{"formula": "monoclinic HfO2", "sg": "P21/c", "case": "La on Hf's site next to W on Hf's site, charge 0, spin 1/2, about C1 symmetry, nucleus: Hf with 7 O at 2.04 to 2.22 Å, 3.38 Å from the atom with the most spin", "xc": "HSE", "remark": "hardly checked against measurements for such a metal; the isotropic part lacks core polarization", "principal ¹⁷⁷Hf hyperfine value (smallest in size) [MHz]": 23.9, "principal ¹⁷⁷Hf hyperfine value (middle in size) [MHz]": 24.6, "principal ¹⁷⁷Hf hyperfine value (largest in size) [MHz]": 26.7}